adsorbed CHNH2 on the silicon-terminated (210) surface of TiSi (indexed with b < c < a)
functional: rev-vdW-DF2
net Bader charge of the adsorbate: -1.08 e
work function shift on adsorption at 1 adsorbate per 0.97 nm²: -0.74 eV
upper end of the adsorbate's harmonic vibrational spectrum: 3432 cm^-1

electron-induced ionization and fragmentation of an isolated Rh(OAc) molecule into atomic rhodium and a rearranged OAc⁺ ion (2 outgoing electrons)
functional: ωB97M-V//ωB97X-D3(BJ)
remark: not checked against measurements; a ground state's spin is unsure; an atom's spin-orbit lowering may be too small
thermochemical threshold at 0 K: 11.46 eV

Cl-passivated Si(111) (one Cl per top Si atom) in which 2.6 Cl/nm² have been swapped for F, reaction Cl(surface) + HF(g) → F(surface) + HCl(g), 1.15 nm² cell
functional: HSE06//r2SCAN+rVV10
remark: r2SCAN+rVV10 missed its lab check on metals
mean differential reaction energy over the range from zero to this coverage: -0.23 eV
ΔE_r averaged over the coverage interval starting at 0.9 nm⁻² and ending at this coverage: -0.23 eV

gas-phase dissociative ionization e⁻ + Nb(OEt)3 → Nb(OEt)2 + OEt⁺ (rearranged) + 2 e⁻
functional: ωB97M-V//ωB97X-D3(BJ)
remark: not checked against measurements
thermochemical threshold at 0 K: 10.47 eV

amorphous In-Zn oxide (In:Zn = 1:2), Zn atom (neighbours O at 1.93, 2.03, 2.05 and 2.10 Å; H at 1.76 Å; nearest metal In at 3.02 Å; 1.76 Å from the defect) at interstitial H (charge 0; as H on metal; nearest metals Zn at 1.8 Å, Zn at 1.8 Å, In at 3.0 Å, In at 3.1 Å and Zn at 3.2 Å)
functional: HSE06 on r2SCAN geometries
remark: a learned potential made the glass; the structure isn't a minimum in HSE06; this form is never the stable one in HSE06
local s spin magnetization inside the PAW sphere: -0.009 electrons
atomic p spin population (PAW sphere): 0.001 electrons
d-orbital spin population in the atom's PAW sphere: 0.065 electrons

Mo(N(CH3)2)3(NH3) adsorbed on Mo/N-terminated β-Mo2N(001)
functional: rev-vdW-DF2
net Bader charge of the adsorbate: -0.52 e
work function shift on adsorption at 1 adsorbate per 1.62 nm²: -1.33 eV
upper end of the adsorbate's harmonic vibrational spectrum: 3444 cm^-1

rutile SnO2, Pt atom occupying a Sn lattice site, neutral, 1e20 defects/cm³, averaged over directions
functional: r2SCAN + T-matrix and Boltzmann transport
remark: this method missed its lab check
lattice thermal conductivity κ_L at 200 K: 66.0 W/mK
lattice thermal conductivity κ_L at 400 K: 30.3 W/mK
lattice thermal conductivity κ_L at 600 K: 19.6 W/mK

SiMe2(NMe2)2 adsorbed on hydroxylated monoclinic ZrO2(-111), with 4.5 bridging OH per nm², coverage 0.75 per nm², intact
functional: r2SCAN+rVV10
remark: not checked against measurements; a bond of the surface opens
adsorption energy E_ads (negative = exothermic): -1.37 eV

SiI3OH* → SiI2OH* + I* on the Si-terminated tetragonal WSi2(112) surface
functional: r2SCAN+rVV10//rev-vdW-DF2
remark: not checked against measurements
reaction energy with each species adsorbed separately: -1.80 eV

indium-doped wurtzite GaN (16.7% of cation sites), stress-free, one quasi-random Ga40In8N48 cell
functional: r2SCAN+rVV10
remark: not checked against measurements
piezoelectrically stiffened longitudinal sound velocity along the c axis: 7.64 km/s

gaseous RhO(OH)⁻, quartet, anion of: hydroxooxorhodium
functional: ωB97X-D3(BJ)
zero-point energy E_ZP: 0.379 eV

a-Ta2O5 slab with 4.7 surface OH per nm², reaction O-H* + Hf(NMe2)4 → O-Hf(NMe2)3* + HNMe2 (Hf(NMe2)4 = tetrakis(dimethylamido)hafnium) at a full inhibitor layer of trimethoxy(propyl)silane (bound by Si(nPr)(OMe)3 + H* → SiC5H13O2* + CH4O; 1.6 per nm²), less one molecule per cell,, 1.27 nm² cell
functional: HSE06-D3(BJ)//r2SCAN+rVV10
remark: not checked against measurements; one patch of a glass that a learned potential made; the slab has a lower form
ΔE, separated reactants → adsorbed products: -2.81 eV
overall energy change of reaction from isolated reactants to isolated products: -1.92 eV

zinc blende AlN doped with 8.33% Y on the cation sites, stress-free, one quasi-random Al44Y4N48 cell
functional: r²SCAN
remark: not checked against measurements
energy above the wurtzite phase: 61.1 meV per formula unit

clean (001) face of TiSi2 in the C54 structure, N atom (in C12H29N3Ta; bonded to 2 C and Ta, and to Ti of the surface) of reacted Ta(NtBu)(NEt2)3 (split into C12H29N3Ta (on Si and Ti) and C4H10N (on Si and Ti)), coverage 0.64 per nm²
functional: PBEsol ΔSCF on r2SCAN+rVV10 geometries
remark: not checked against measurements; the thin slab distorts; the surface is metastable, as it has a lower form; other products may be lower
core-level N 1s binding-energy shift (relative to N bonded to 2 C and Ta in gaseous Ta(NtBu)(NEt2)3, after adding the adsorbate-free surface's work function): -0.48 eV

amorphous silicon oxycarbide with 9% C and no H (modelled as Si42C10O64), reaction Si-C + NH3 → Si-NH2 + H-C of one molecule with one Si-C bond, at one 1.89 Å bond picked as typical, with the attacked Si bonded to 3 O and 1 C, and the leaving C to 4 Si at angles of 107°, 114° and 117° to the bond
functional: PBE0-D3(BJ) on r2SCAN+rVV10 geometries
remark: barely checked against measurements; the glass is a bond-switching model; probably about 0.2 eV too low, to judge by coupled cluster on molecules
transition-state energy relative to the gas-phase molecule and pristine glass: 2.82 eV

NH2/NH-terminated β-Si3N4(0001) with 6.0 NH2 nm⁻² and 6.0 NH nm⁻², surface N atom (bonded to 2 Si, and to Al of the adsorbate; 1.4 Å below the adsorbate-free surface's top heavy atom) beside the adsorbed product of the step N-H* + AlEt3 → N-AlEt2* + C2H6, coverage 0.67 per nm²
functional: r2SCAN+rVV10
remark: the product may have lower forms
bond length d(N-Si): 1.70 Å
N–Al bond length to the adsorbate: 1.91 Å